DFT results

At the DFT (LDA) level, HfO$_{2}$:(In,Ta) in the polar Pca2₁ phase, on 3.12% and 3.12% of cation sites respectively (stress-free, one quasi-random Hf30InTaO64 cell, single domain, axis 1 the long one and 3 along the polarization as counted from fluorite) (remark: not checked against measurements) shows an elastic stiffness coefficient c11 (Voigt notation) of 423 GPa, an elastic stiffness coefficient c22 (Voigt notation) of 415 GPa, an elastic stiffness coefficient c33 (Voigt notation) of 399 GPa, an elastic stiffness coefficient c23 (Voigt notation) of 140 GPa, an elastic stiffness coefficient c13 (Voigt notation) of 133 GPa and an elastic stiffness coefficient c12 (Voigt notation) of 170 GPa.
At the DFT-PBEsol level, polar orthorhombic (Pca21) ZrO2 with Y on 6.25% of the cation sites and Ta on 6.25% of the cation sites (stress-free, one quasi-random Zr28Y2Ta2O64 cell, single domain, axis 1 the long one and 3 along the polarization as counted from fluorite) (remark: not checked against measurements) shows an elastic stiffness coefficient c11 (Voigt notation) of 355 GPa, an elastic stiffness coefficient c22 (Voigt notation) of 370 GPa, an elastic stiffness coefficient c33 (Voigt notation) of 357 GPa, an elastic stiffness coefficient c23 (Voigt notation) of 124 GPa, an elastic stiffness coefficient c13 (Voigt notation) of 110 GPa and an elastic stiffness coefficient c12 (Voigt notation) of 142 GPa.
According to DFT-PBEsol, polar o-Hf$_{0.5}$Zr$_{0.5}$O$_{2}$ with 12.5% of the cations replaced by Y and 3.12% of the O sites left vacant as compensation ((111) film at -2% biaxial strain, one quasi-random Hf14Zr14Y4O62 cell, single domain, axis 1 the long one and 3 along the polarization as counted from fluorite) (remark: not checked against measurements) has an elastic stiffness coefficient c11 (Voigt notation) of 365 GPa, an elastic stiffness coefficient c22 (Voigt notation) of 387 GPa, an elastic stiffness coefficient c33 (Voigt notation) of 389 GPa, an elastic stiffness coefficient c23 (Voigt notation) of 142 GPa, an elastic stiffness coefficient c13 (Voigt notation) of 136 GPa and an elastic stiffness coefficient c12 (Voigt notation) of 160 GPa.
At the r²SCAN+rVV10 level, the polar Pca2₁ phase of ZrO$_{2}$ with 12.5 cat.% Ta and N on 6.25% of anion sites (stress-free, one quasi-random Zr28Ta4O60N4 cell, single domain, axis 1 the long one and 3 along the polarization as counted from fluorite) (remark: not checked against measurements) shows an elastic stiffness coefficient c11 (Voigt notation) of 380 GPa, an elastic stiffness coefficient c22 (Voigt notation) of 400 GPa, an elastic stiffness coefficient c33 (Voigt notation) of 396 GPa, an elastic stiffness coefficient c23 (Voigt notation) of 134 GPa, an elastic stiffness coefficient c13 (Voigt notation) of 112 GPa and an elastic stiffness coefficient c12 (Voigt notation) of 143 GPa.
According to DFT-PBEsol, Pca2_1 Hf$_{0.5}$Zr$_{0.5}$O$_{2}$:V with 12.5% V and 3.12% charge-compensating vacancies, both on the cation sublattice (stress-free, one quasi-random Zr14Hf13V4O64 cell, single domain, axis 1 the long one and 3 along the polarization as counted from fluorite) (remark: not checked against measurements) has an elastic stiffness coefficient c11 (Voigt notation) of 170 GPa, an elastic stiffness coefficient c22 (Voigt notation) of 288 GPa, an elastic stiffness coefficient c33 (Voigt notation) of 299 GPa, an elastic stiffness coefficient c23 (Voigt notation) of 97 GPa, an elastic stiffness coefficient c13 (Voigt notation) of 51 GPa and an elastic stiffness coefficient c12 (Voigt notation) of 63 GPa.
At the r²SCAN+rVV10 level, Hf$_{0.5}$Zr$_{0.5}$O$_{2}$ in the polar orthorhombic Pca2_1 phase ((001) film at +3% biaxial strain, one quasi-random Hf16Zr16O64 cell, single domain, axis 1 the long one and 3 along the polarization as counted from fluorite) (remark: not checked against measurements) shows an elastic stiffness coefficient c11 (Voigt notation) of 166 GPa, an elastic stiffness coefficient c22 (Voigt notation) of 353 GPa, an elastic stiffness coefficient c33 (Voigt notation) of 338 GPa, an elastic stiffness coefficient c23 (Voigt notation) of 99 GPa, an elastic stiffness coefficient c13 (Voigt notation) of 42 GPa and an elastic stiffness coefficient c12 (Voigt notation) of 30 GPa.
At the DFT (LDA) level, polar o-ZrO$_{2}$ with 6.25% of the cations replaced by Cr and 1.56% of the O sites left vacant as compensation (stress-free, one quasi-random Zr30Cr2O63 cell, single domain, axis 1 the long one and 3 along the polarization as counted from fluorite) (remark: not checked against measurements) shows an elastic stiffness coefficient c11 (Voigt notation) of 370 GPa, an elastic stiffness coefficient c22 (Voigt notation) of 382 GPa, an elastic stiffness coefficient c33 (Voigt notation) of 359 GPa, an elastic stiffness coefficient c23 (Voigt notation) of 133 GPa, an elastic stiffness coefficient c13 (Voigt notation) of 127 GPa and an elastic stiffness coefficient c12 (Voigt notation) of 159 GPa.
According to hybrid DFT (HSE06), (Mg, Hf)-codoped wurtzite AlN (12.5% and 12.5% of cation sites, respectively) with consecutive basal planes filled in turn by the dopants (stress-free, Al36Mg6Hf6N48 cell, single domain) (remark: not checked against measurements) has an elastic stiffness coefficient c11 (Voigt notation) of 337 GPa, an elastic stiffness coefficient c12 (Voigt notation) of 122 GPa, an elastic stiffness coefficient c13 (Voigt notation) of 113 GPa, an elastic stiffness coefficient c33 (Voigt notation) of 317 GPa and an elastic stiffness coefficient c44 (Voigt notation) of 81 GPa.